## 4H-silicon carbide in P6₃mc, boron substituting for silicon adjacent to vanadium substituting for silicon, 4H polytype, charge -1, spin 1/2, on the hexagonal site of Si and the quasi-cubic site of Si, about C1 symmetry, nucleus: C with 1 B at 1.73 Å, 2 Si at 1.87 to 1.88 Å and 1 V at 1.95 Å, 1.95 Å from the atom with the most spin
DD-PBE0 on HSE06 geometries results
isotropic ¹³C hyperfine coupling a: -17.0 MHz
axial ¹³C hyperfine coupling b (A∥ = a + 2b): 1.65 MHz
net spin on the atom (in its Voronoi cell): -0.021 electrons

## otherwise clean germanium (001)-(2×1) surface, reaction H* + H* → H2(g) (recombinative desorption) at facing atoms of two dimer rows (Ge-H and Sn-H), slab model with a 2.56 nm² lateral cell
RPBE//r2SCAN+rVV10 results
remark: r2SCAN+rVV10 missed its lab check on barriers
activation barrier: 1.27 eV
reverse barrier (from the adsorbed products): 1.19 eV

## aq. ClO⁻ oxidation of Si(SiH₃)₂F-SiH₃ (Si-Si bond, Si cluster model), stepwise oxidation mechanism, 3 additional explicit waters, etchant concentration 1 mol/L
LC-ωPBE-D3(BJ)/SMD//B3LYP-D4 results
remark: this method missed its lab check; the change with temperature is unreliable; rough, as its top isn't a saddle; only the oxidant's O transfer was searched, and its Cl transfer may be much faster
log10 of the Eyring rate per bond in s⁻¹ (80 °C, 1 mol/L of etchant): 2.7

## Al(CH₃)₃* on Al–Sc-terminated Al₃Sc(111) with 3.0 preadsorbed Cp groups per nm², slab area 2.03 × 10⁻¹⁴ cm² per cell
RPBE//rev-vdW-DF2 results
remark: the same calculation in rev-vdW-DF2 missed its lab check on clean surfaces; the surface itself rearranges; may include a further rebuilding of the surface
adsorption energy (negative if bound): 0.19 eV

## alpha-cristobalite SiO₂ (101) surface carrying 4.9 × 10¹⁴ single silanols/cm², band of the Si-O stretch of OH bonded to Si (mixed with the bend of OH bonded to Si; motion of the slab's own bonds; the lower in wavenumber of 2 such; one mode per cell) at the reacting site after the step O-H* + Hf(MeCp)2Me(OMe) → O-Hf(MeCp)Me(OMe)* + MeCpH, computational cell 1.6 nm² in area
r2SCAN+rVV10 results
remark: the product may have lower forms
mean length of the stretching bonds: 1.628 Å
Cartesian force constant between the bond's two atoms (along the bond): 26.3 eV/Å²
share of the named motion in the band: 54 %

## amorphous Ga-Zn-O with Ga:Zn = 2:1, Ga atom (bonded to 4 O; 2.99 Å from the defect) at an O vacancy holding one H (charge +1; as H on metal; the missing O was bonded to 2 Ga and 1 Zn; nearest metals Zn at 1.7 Å, Ga at 1.8 Å, Ga at 3.1 Å, Ga at 3.3 Å and Ga at 3.3 Å)
LAK on r2SCAN geometries results
remark: such values missed their lab check; a learned potential made the glass
quadrupole coupling C_Q of ⁷¹Ga: -17.0 MHz

## W₂N (ditungsten nitride) in I4₁/amd, suspended 0.8 nm diameter [100]-oriented nanowire, modeled as a periodic W₁₂N₆ cell of 18 atoms
r2SCAN results
remark: partly reconstructed from the ideal cut
density of states at the Fermi level: 0.696 states/(eV atom)

## H interstitial in amorphous In-W-O (In:W = 14:1), averaged across samples
DD-PBE0 + transition-state theory with r2SCAN prefactors results
remark: a learned potential made the glass; the activation energy is too high, to judge by measurements on In-Ga-Zn oxides
log10 of the defect's diffusivity in cm²/s (charge +1, at 100 °C): -18.3
log10 of the defect's diffusivity in cm²/s (charge +1, at 200 °C): -14.8
log10 of the defect's diffusivity in cm²/s (charge +1, at 300 °C): -12.5
log10 of the defect's diffusivity in cm²/s (charge +1, at 400 °C): -10.9

## the reaction Ir(MeCp)(cod)* → Ir(cyclo[CCH2CH2CHCHCH2CH2CH])(MeCp)* + H* on Ir(211) precovered with 1.1 (MeCp) per nm², 1.82 nm² cell, cod: 1,5-cyclooctadiene
optB88-vdW//rev-vdW-DF2 results
remark: the same calculation in rev-vdW-DF2 missed its lab check on clean surfaces' barriers; it binds differently on the clean surface
energy of the transition state less that on the clean surface, both relative to the gas: 0.51 eV

## a Si dangling bond (backed by two Si and one Ge) with added NH2 near the interface of SiO2 on Si0.5Ge0.5(001) strained to Si, 0.8 Å into the Si0.5Ge0.5 from interface 2
HISS results
remark: one site in one model; the site was built around H, so may be tight; a lower structure may be missing; its depth differs with its charge; not checked against measurements
passivation reaction energy (negative if exothermic) exchanging atoms with N2 molecules and H2 molecules (Fermi level at mid-gap of Si0.5Ge0.5): -2.17 eV
passivation reaction energy (negative if exothermic) from NH3, releasing 1/2 H2 (Fermi level at mid-gap of Si0.5Ge0.5): -0.94 eV

## cleavage of the Si-N bond in SiF₃-N(SiH₃)₂ (Si3N4 cluster model) by aqueous HF in the presence of acetic acid, extra explicit H2O: 3, etchant: 1 mol/L, preassociated, mechanism: associative
LC-ωPBE-D3(BJ)/SMD//B3LYP-D4 results
remark: this method missed its lab check; another of the molecules may react from a side branch more easily; ωB97M-V's Si-N barriers are far below those from measured etch rates
Gibbs energy barrier at 25 °C (largest rise from the reactants or any minimum reached first): 30.0 kJ/mol
log10 of the Eyring rate per bond in s⁻¹ (25 °C, 1 mol/L of preassociated etchant): 7.5

## the reactant complex of the gas-phase oxidative addition RhCl3 + HBr → RhHBrCl3, singlet
ωB97X-D3(BJ) results
total Hirshfeld charge on the first reactant's atoms: -0.21 e

## gas-phase ion-pair formation e⁻ + Zr(vinyl)(NMe2)3 → Zr(NMe2)3⁺ + C2H3⁻ + e⁻
B2GP-PLYP-D3(BJ)//ωB97X-D3(BJ) results
remark: not checked against measurements
thermochemical threshold energy at 0 K: 8.11 eV

## TaB₂ (tantalum diboride) in P6/mmm, rhodium substituting for boron
PBEsol on r2SCAN geometries results
remark: not checked against measurements
solution energy (against bulk Rh and bulk B): 1.40 eV

## C in Fd-3m, O on C's site next to Sn on C's site, charge +1, spin 1/2, about Cs symmetry, nucleus: O with 2 C at 1.45 Å and 1 Sn at 1.88 Å, part of the defect, 2.09 Å from the atom with the most spin
r2SCAN on HSE06 geometries results
quadrupole coupling eQVzz/h of ¹⁷O: -10.5 MHz
net spin on the atom (in its Voronoi cell): 0.084 electrons

## Se-site Pb in free-standing 2H-MoSe₂ single layer
r2SCAN+rVV10 results
remark: such values missed their lab check
transition level above valence band (+1/0): 0.13 eV
transition level below conduction band (+1/0): 1.44 eV
transition level relative to the vacuum level (+1/0): -5.45 eV
transition level above valence band (0/-1): 1.21 eV
transition level below conduction band (0/-1): 0.36 eV
transition level relative to the vacuum level (0/-1): -4.37 eV